ordered WHf0.5Ti0.5O4 [Cmm2] by DFT (PBE) => mean interatomic distance between hafnium and its 6 nearest neighbouring atoms 2.138 Å
Ti2ZrMoHfN5 [Cm] by DFT (r2SCAN) => mean interatomic distance between hafnium and its 6 nearest neighbouring atoms 2.188 Å, mean interatomic distance between molybdenum and its 6 nearest neighbouring atoms 2.238 Å
ordered Hf0.5Zr0.5TiN2O [P1] by DFT (PBE) => mean interatomic distance between hafnium and its 6 nearest neighbouring atoms 2.182 Å